compound	space group	case	method	remark	²⁷Al quadrupolar coupling constant [MHz]
α-Al2O3	R-3c	C on O's site, charge +3, spin 1/2, about C1 symmetry, nucleus: Al with 5 O at 1.76 to 2.07 Å and 1 C at 2.16 Å, 2.16 Å from the atom with the most spin	DD-PBE0 on HSE06 geometries	the sign means little, as η is near 1	5.71